DFT results

According to r2SCAN meta-GGA, Bi$_{2}$K$_{3}$O$_{12}$P$_{3}$ (C2/c, #15) has an electron effective mass along c of 0.93 m0, an effective electron mass in the b direction of 1.0 m0 and a m$_{e}$* (⊥ bc) of 6.9 m0.